Calculated properties

a-HfO2 with F coverage of 6.7 nm⁻², Cl atom (bonded to Ti; Cl-Ti 2.19 Å) of intact adsorbed TiCl4, surface coverage 0.84 nm⁻² / HSE06 ΔSCF on r²SCAN+rVV10 geometries (remark: its lab check passed, but had no case like this; one small patch, and a learned potential made the glass; the surface is metastable, as it has a lower form; a bond of the surface opens) / BE(Cl 2p3/2) relative to E_vac of the surface prior to adsorption (single-line experimental calibration) 204.17 eV
α-cristobalite SiO2(101) surface with 4.9 single silanol groups per nm², Cl atom (in C2H3Cl2HfO2; bonded to Hf; one of 2 alike) of the adsorbed product of the step O-HfCl3* + AcOH → O-HfCl2(OAc)* + HCl (earlier: HfCl4 binds at O-H and loses Cl as HCl), surface coverage 0.61 nm⁻² / r²SCAN ΔSCF on r²SCAN+rVV10 geometries (remark: its lab check passed, but had no case like this; the product may have lower forms) / BE(Cl 2p3/2) relative to E_vac of the surface prior to adsorption (single-line experimental calibration) 204.74 eV
H-terminated Ge(100)-(2×1) (one H per dimer atom), Cl atom (in Cl2MoO2; bonded to Mo; one of 2 alike) of reacted MoO2Cl2 (inserted into a surface Ge-Ge bond), surface coverage 0.78 nm⁻² / r²SCAN ΔSCF on r²SCAN+rVV10 geometries (remark: its lab check passed, but had no case like this; other products may be lower; less sure, as electrons probably drifted into a level that the hole pulls down) / BE(Cl 2p3/2) relative to E_vac of the surface prior to adsorption (single-line experimental calibration) 202.83 eV
clean Ta(110), Cl atom (in Cl2Ti; bonded to Ti, and to 2 Ta of the surface; one of 2 alike) of the adsorbed product of the step TiCl3* → TiCl2* + Cl* (earlier: TiCl4 dissociates at its bond to Cl), surface coverage 0.81 nm⁻² / RPBE ΔSCF on r²SCAN+rVV10 geometries (remark: its lab check passed, but had no case like this; may be in another magnetic state; the product may have lower forms) / E_B(Cl 2p3/2) (E_F = 0, calibrated to one experimental line) 199.69 eV
bare anatase TiO2(101), Cl atom (bonded to Al) of intact adsorbed AlCl3, coverage 0.86 per nm² / r²SCAN ΔSCF on r²SCAN+rVV10 geometries (remark: its lab check passed, but had no case like this) / BE(Cl 2p3/2) relative to E_vac of the surface prior to adsorption (single-line experimental calibration) 204.23 eV
clean Cu(111), Cl atom (in Cl4W; bonded to W, and to 2 Cu of the surface) of the adsorbed product of the step WCl5 → WCl4* + Cl*, surface coverage 1.14 nm⁻² / r²SCAN ΔSCF on r²SCAN+rVV10 geometries (remark: its lab check passed, but had no case like this; may be in another magnetic state; the product may have lower forms) / E_B(Cl 2p3/2) (E_F = 0, calibrated to one experimental line) 198.21 eV
fluorinated wurtzite ZnO(10-10), with 11.9 F per nm², Cl atom (bonded to 2 Zn of the surface) of reacted AlCl3 (split into AlCl2 (on F and O) and Cl (on Zn)), coverage 0.75 per nm² / HSE06 ΔSCF on r²SCAN+rVV10 geometries (remark: its lab check passed, but had no case like this; the surface is metastable, as it has a lower form; other products may be lower) / BE(Cl 2p3/2) relative to E_vac of the surface prior to adsorption (single-line experimental calibration) 205.69 eV
hydroxylated α-Al2O3(0001) (5.1 terminal OH/nm², 5.1 bridging OH/nm²), Cl atom (in ClH2Si; bonded to Si; accepting an H bond from O) of reacted SiH2Cl2 (split into ClH3OSi (with OH from the slab, with no bond to the surface) and Cl (on Al)), surface coverage 0.73 nm⁻² / r²SCAN ΔSCF on r²SCAN+rVV10 geometries (remark: its lab check passed, but had no case like this; other products may be lower) / BE(Cl 2p3/2) relative to E_vac of the surface prior to adsorption (single-line experimental calibration) 205.27 eV